[DFT-r2SCAN] Bi2O2Se (bismuth oxyselenide) [C2/c], (1 0 0) face, t_film = 12.4 Å: ionization energy = 4.62 eV; vs measured: Bi2O2Se (I4/mmm): ionisation energy 5.1 eV (n-type, valence band level)
[DFT-PBEsol] Hf4TiN5(1 0 0) [I4/m], t_film = 7.0 Å: density of states within about 0.2 eV of the Fermi level = 0.435 states/eV per atom
[DFT-r2SCAN] Ti3WGeSi7 [P2], neutral V_Ti (next to 10 Si, 2 Ti and 2 W), 36-atom supercell, referenced to the pure elements: formation energy = 3.79 eV
[PET-MAD-S 1.6 (machine-learned potential)] ScZr2P [Cmcm], Sb substituting for P, 1 in 6: substitution energy = 1.68 eV
[DFT-PBEsol] Zr3Fe [Cmcm], (100) surface, 6.5 Å film: work function = 3.49 eV
[r²SCAN+D3(BJ)-ATM] Rb2AuBi [Cmcm] (remark: doubtful): static dielectric constant = 12.2
[DFT-r2SCAN] Mg2RuPt9 [P4/mmm], Co_Ru, 1 of 4 replaced (remark: doubtful: the cells may be in different spin or electronic states, so their differences needn't come from the stated change): change in volume per atom = 0.101 %
[DFT-PBEsol] Tl2HgGeTe4 [I-42m], (001) surface, 10.5 Å film: work function = 4.89 eV
[rVV10] HfZrVTe6 [Cm]: net magnetic moment = 0.18 μB/atom
[SevenNet-0 (machine-learned potential)] Ca2MgPd2 [Immm], (010) surface, 11.7 Å film: surface energy = 0.85 J/m2
[DFT-HSE06] Sr2RhNi3Sb4 [P-4m2], neutral Ni vacancy (5-fold site), 30-atom cell: density of states within about 0.4 eV of the Fermi level = 0.425 states/eV per atom
[DFT-r2SCAN] Co3In2O8 [C2/m], neutral V_Co (site 2 of 2), 26-atom host supercell: density of states within about 0.4 eV of the Fermi level = 0.261 states/eV per atom, spin polarisation near the Fermi level = -89.60 %, net spin moment of the cell = 5 μB, largest spin moment on one atom = 0.930 μB
[DFT-HSE06] Zn7Se2Te5 [Cm]: calculated widest gap near the Fermi level = 1.530 eV, calculated gap between filled and empty levels = 1.530 eV
[DFT-r2SCAN] YHf4Ru5 [P4/mmm]: lattice constant a = 3.254 Å, lattice constant c = 16.41 Å, density = 12.50 g/cm³, mean distance to the nearest neighbour = 2.788 Å, shortest distance between two atoms = 2.740 Å
[HSEsol] Nb8Ge [Fmmm]: density of states within about 0.4 eV of the Fermi level = 0.766 states/eV per atom
[EAM (force field)] MgZrCo(0 0 1) [Cmcm], t_film = 11.9 Å: surface energy = 1.46 J/m2
[r²SCAN+rVV10] VN (vanadium mononitride) [I41md], (1 1 0) face, t_film = 5.6 Å: electron affinity = 3.11 eV
[DFT-r2SCAN] Sr3CoC3P2N [Pm] (remark: doubtful): hole mass (harmonic mean over directions) = 0.744 m_e
[DFT-r2SCAN] TiTa4NbC6 [P3m1], neutral V_Ta (site 3 of 4), 48-atom host supercell: density of states within about 0.4 eV of the Fermi level = 0.289 states/eV per atom
[revTPSS] Hf8PtAu15Al8 [F-43m] (remark: doubtful): density of states within about 0.4 eV of the Fermi level = 0.278 states/eV per atom
[optB86b-vdW] Sn2ZnO3 [Pmmn]: mean electron effective mass = 0.41 m_e
[DFT-HSE06] Sc2IrAg(1 1 0) [Fm-3m], t_film = 4.6 Å: work function = 3.40 eV
[SOGGA] Nb10Ge7 [P-31m], neutral Ge vacancy (6-fold site), 34-atom cell, Ge-rich (remark: doubtful: it includes the strain energy of another functional's geometry): formation energy = 2.06 eV
[DFT-r2SCAN] BaSbO2Cl [Cmcm], (100) surface, 11.6 Å film: electron affinity = 2.70 eV